Computed values

Calculations on a neutral missing Sb atom (V_Sb) in SnSb2S2Te2 (space group R-3m) (28-atom host supercell) with DFT-r2SCAN yield a density of electronic states g(E) within roughly 0.4 eV on either side of the Fermi level of 0.363 states/eV per atom.
Calculations on the (11-20) surface plane of PdZnAl4 (space group R-3m) (4.2 Å slab) with DFT-PBEsol yield an average distance from each atom to its closest neighbor of 2.517 Å, a distance between the top and bottom atomic planes of the slab of 2.399 Å and a smallest interatomic separation of 2.464 Å.
With revPBE+D3(BJ), we obtain for the (110) surface plane of B1 strontium monosulfide (4.2 Å slab) a conduction band minimum below the vacuum level of 1.7 eV.
Calculations on the (110) surface plane of GaSb (gallium(III) antimonide) (space group P4/mmm) (8.7 Å slab) with PBEsol+D3(BJ) (remark: doubtful: it includes the strain energy of another functional's geometry) yield a surface energy σ of 0.8 J/m².
Calculations on the (010) surface plane of RbAuI3 (space group C2/m) (11.8 Å slab) with DFT-PBEsol yield a surface energy σ of 0.1 J/m².
Calculations on Bi substituting for Fe in FeAl2O4 (space group Fd-3m) (1 in 4) with vdW-DF-C09 yield a net spin magnetic moment per cell of 3.466 Bohr magnetons and a largest atomic spin magnetic moment of 3.286 Bohr magnetons.
With DFT (LDA), we obtain for the (0001) surface plane of 2H-metallic silver (7.2 Å slab) (remark: doubtful) a density of electronic states g(E) within roughly 0.2 eV on either side of the Fermi level of 0.308 states/eV per atom.
Calculations on Al2Rh (space group P4/mmm) with PW91 yield a density of electronic states g(E) within roughly 0.4 eV on either side of the Fermi level of 0.380 states/eV per atom.